Simulation summary

compound & symmetry & method & remark & result \\
\hline
Mn3Co & Pm-3m, #221 & DFT-PBEsol & doubtful & elastic constant C44 237.1 GPa; Poisson's ratio (Hill average) 0.283; longitudinal speed of sound in a polycrystal 7.555 km/s; transverse speed of sound in a polycrystal 4.157 km/s; elastic Debye temperature 636.5 K \\
ScAsSe & I4/mmm & DFT-PBEsol & - & elastic constant C44 41.88 GPa; Poisson's ratio (Hill average) 0.254; longitudinal speed of sound in a polycrystal 5.322 km/s; transverse speed of sound in a polycrystal 3.057 km/s; elastic Debye temperature 378.7 K \\
MgMn2P2 & P-3m1, #164 & PET-OMat-S (machine-learned potential) & - & elastic constant C44 37.77 GPa; Poisson's ratio (Hill average) 0.398; longitudinal speed of sound in a polycrystal 5.494 km/s; transverse speed of sound in a polycrystal 2.264 km/s; elastic Debye temperature 306.8 K \\
NaIn3Sb2Te2 & P-4m2, #115 & SevenNet-0 (machine-learned potential) & - & elastic constant C44 11.77 GPa; Poisson's ratio (Hill average) 0.330; longitudinal speed of sound in a polycrystal 2.943 km/s; transverse speed of sound in a polycrystal 1.481 km/s; elastic Debye temperature 146.6 K \\
NbZr2CN2 & I4mm, #107 & PET-OMAD-S (machine-learned potential) & - & elastic constant C44 117.0 GPa; Poisson's ratio (Hill average) 0.253; longitudinal speed of sound in a polycrystal 7.671 km/s; transverse speed of sound in a polycrystal 4.411 km/s; elastic Debye temperature 643.9 K \\
Sr4AsBiO & I4mm & MACE-MPA-0+D3(BJ) (machine-learned potential) & - & elastic constant C44 21.45 GPa; Poisson's ratio (Hill average) 0.251; longitudinal speed of sound in a polycrystal 3.840 km/s; transverse speed of sound in a polycrystal 2.214 km/s; elastic Debye temperature 238.1 K \\
Nb3Mo5 & P4mm, #99 & PET-MAD-S 1.6 (machine-learned potential) & - & elastic constant C44 54.22 GPa; Poisson's ratio (Hill average) 0.305; longitudinal speed of sound in a polycrystal 5.121 km/s; transverse speed of sound in a polycrystal 2.710 km/s; elastic Debye temperature 353.5 K \\
Ti4RuAlN2 & P-6m2, #187 & PET-MAD-S 1.6 (machine-learned potential) & - & elastic constant C44 71.83 GPa; Poisson's ratio (Hill average) 0.260 \\
CdSbSe3 & R-3, #148 & rVV10 & - & elastic constant C44 7.14 GPa; Poisson's ratio (Hill average) 0.316 \\
CdGaSbTe & R3m, #160 & DFT-PBEsol & - & elastic constant C44 18.82 GPa; Poisson's ratio (Hill average) 0.298; longitudinal speed of sound in a polycrystal 3.615 km/s; transverse speed of sound in a polycrystal 1.938 km/s; elastic Debye temperature 204.9 K \\
BaSrAgZn & R3m & SevenNet-l3i5 (machine-learned potential) & - & elastic constant C44 2.02 GPa; Poisson's ratio (Hill average) 0.337; longitudinal speed of sound in a polycrystal 2.380 km/s; transverse speed of sound in a polycrystal 1.181 km/s; elastic Debye temperature 116.9 K \\
BaCdGaGe2 & I-4m2 & PET-MAD-S 1.6 (machine-learned potential) & doubtful: it relaxed to a cell whose proportions differ from the given one's by over 8% & elastic constant C44 18.80 GPa; Poisson's ratio (Hill average) 0.365; longitudinal speed of sound in a polycrystal 3.273 km/s; transverse speed of sound in a polycrystal 1.507 km/s; elastic Debye temperature 174.4 K \\
BaZnGa & P-6m2, #187 & SevenNet-l3i5 (machine-learned potential) & - & elastic constant C44 13.27 GPa; Poisson's ratio (Hill average) 0.334; longitudinal speed of sound in a polycrystal 3.091 km/s; transverse speed of sound in a polycrystal 1.544 km/s; elastic Debye temperature 166.8 K \\
Hf2SnPtSe8 & P3m1, #156 & rVV10 & - & elastic constant C44 10.65 GPa; Poisson's ratio (Hill average) 0.265 \\
LaIr2B2N & I4/mmm, #139 & SevenNet-0 (machine-learned potential) & - & elastic constant C44 41.89 GPa; Poisson's ratio (Hill average) 0.409; longitudinal speed of sound in a polycrystal 5.122 km/s; transverse speed of sound in a polycrystal 2.010 km/s; elastic Debye temperature 287.4 K \\
LuCuO2 & P63/mmc & PET-OMat-S+D3(BJ) (machine-learned potential) & - & elastic constant C44 33.39 GPa; Poisson's ratio (Hill average) 0.312 \\
PdAu2Zn & P4mm, #99 & PET-OMat-S (machine-learned potential) & - & elastic constant C44 45.21 GPa; Poisson's ratio (Hill average) 0.404; longitudinal speed of sound in a polycrystal 3.406 km/s; transverse speed of sound in a polycrystal 1.365 km/s; elastic Debye temperature 181.6 K \\
La4Cu2O & I4/mmm, #139 & MACE-MPA-0 (machine-learned potential) & - & elastic constant C44 19.89 GPa; Poisson's ratio (Hill average) 0.321; longitudinal speed of sound in a polycrystal 3.636 km/s; transverse speed of sound in a polycrystal 1.869 km/s; elastic Debye temperature 211.5 K \\
MgAlIn2 & I-4m2 & MACE-MPA-0 (machine-learned potential) & - & elastic constant C44 7.65 GPa; Poisson's ratio (Hill average) 0.401; longitudinal speed of sound in a polycrystal 3.330 km/s; transverse speed of sound in a polycrystal 1.353 km/s; elastic Debye temperature 160.6 K \\
MgCdGe2P4 & I-4 & PET-OMat-S+D3(BJ) (machine-learned potential) & - & elastic constant C44 46.74 GPa; Poisson's ratio (Hill average) 0.292; longitudinal speed of sound in a polycrystal 5.504 km/s; transverse speed of sound in a polycrystal 2.985 km/s; elastic Debye temperature 354.1 K \\
Ga4BAs5 & R3m & GFN1-xTB (tight binding) & - & elastic constant C44 29.51 GPa; Poisson's ratio (Hill average) 0.298; Vickers hardness (empirical estimate) 4.792 GPa; longitudinal speed of sound in a polycrystal 4.666 km/s; transverse speed of sound in a polycrystal 2.503 km/s; elastic Debye temperature 298.0 K \\
CaRuPdIn & F-43m, #216 & DFT-PBEsol & - & elastic constant C44 61.13 GPa; Poisson's ratio (Hill average) 0.318; longitudinal speed of sound in a polycrystal 4.585 km/s; transverse speed of sound in a polycrystal 2.369 km/s; elastic Debye temperature 303.2 K \\
Sr2LaTaO6 & R-3, #148 & DFT-PBEsol & - & elastic constant C44 39.96 GPa; highest zone-centre vibration of the computed cell 764.7 cm⁻¹; Poisson's ratio (Hill average) 0.330; longitudinal speed of sound in a polycrystal 5.425 km/s; transverse speed of sound in a polycrystal 2.731 km/s; elastic Debye temperature 369.6 K \\
AgCdIrH6 & F-43m, #216 & DFT-PBEsol & - & elastic constant C44 2.29 GPa; Poisson's ratio (Hill average) 0.471; longitudinal speed of sound in a polycrystal 3.237 km/s; transverse speed of sound in a polycrystal 0.756 km/s; elastic Debye temperature 123.8 K \\
AgCuAl6 & P4/mmm, #123 & MACE-MPA-0 (machine-learned potential) & - & elastic constant C44 10.00 GPa; Poisson's ratio (Hill average) 0.417; longitudinal speed of sound in a polycrystal 4.907 km/s; transverse speed of sound in a polycrystal 1.853 km/s; elastic Debye temperature 249.1 K \\
LaTi2PdIr & I4mm, #107 & MACE-MPA-0 (machine-learned potential) & - & elastic constant C44 12.36 GPa; Poisson's ratio (Hill average) 0.426; longitudinal speed of sound in a polycrystal 3.830 km/s; transverse speed of sound in a polycrystal 1.379 km/s; elastic Debye temperature 169.7 K \\
Mg4Rh3Ni & R-3m, #166 & PET-OMat-S (machine-learned potential) & - & elastic constant C44 47.49 GPa; Poisson's ratio (Hill average) 0.283; longitudinal speed of sound in a polycrystal 5.277 km/s; transverse speed of sound in a polycrystal 2.901 km/s; elastic Debye temperature 391.2 K \\
Hg5SSe4 & I-4, #82 & DFT-PBEsol & - & elastic constant C44 22.48 GPa; Poisson's ratio (Hill average) 0.374; longitudinal speed of sound in a polycrystal 3.016 km/s; transverse speed of sound in a polycrystal 1.354 km/s; elastic Debye temperature 149.6 K \\
Mg3Sc2 & R-3m & SevenNet-l3i5 (machine-learned potential) & - & elastic constant C44 17.44 GPa; Poisson's ratio (Hill average) 0.326; longitudinal speed of sound in a polycrystal 5.321 km/s; transverse speed of sound in a polycrystal 2.704 km/s; elastic Debye temperature 313.6 K \\
LaPtGe2Sn & I4mm, #107 & SevenNet-l3i5 (machine-learned potential) & - & elastic constant C44 0.86 GPa; Poisson's ratio (Hill average) 0.471; longitudinal speed of sound in a polycrystal 3.256 km/s; transverse speed of sound in a polycrystal 0.757 km/s; elastic Debye temperature 91.08 K \\
KScS2 & P-3m1, #164 & PET-OMAD-S+D3(BJ) (machine-learned potential) & - & elastic constant C44 31.53 GPa; Poisson's ratio (Hill average) 0.245; longitudinal speed of sound in a polycrystal 5.939 km/s; transverse speed of sound in a polycrystal 3.453 km/s; elastic Debye temperature 409.9 K \\
Mn2AlSi2 & P-3m1 & MACE-MPA-0 (machine-learned potential) & not the ground state & elastic constant C44 30.36 GPa; Poisson's ratio (Hill average) 0.325; longitudinal speed of sound in a polycrystal 6.502 km/s; transverse speed of sound in a polycrystal 3.314 km/s; elastic Debye temperature 462.6 K \\